Calculated properties

compound	theory	remark	base-10 logarithm of the high-pressure limiting rate constant (in s⁻¹) at 200 °C	base-10 logarithm of the high-pressure limiting rate constant (in s⁻¹) at 300 °C	base-10 logarithm of the high-pressure limiting rate constant (in s⁻¹) at 400 °C
gas-phase reaction BiEt3 → BiHEt2 + C2H4	transition-state theory on r2SCAN-D4//PBE0-D3(BJ)	not checked against measurements	-8.8	-4.8	-2.0
gas-phase reaction Zr(NMe2)3(OEt) → Zr(NMe2)3(OH) + C2H4	transition-state theory on CCSD(T)//PBE0-D3(BJ)	not checked against measurements	-18.0	-12.5	-8.6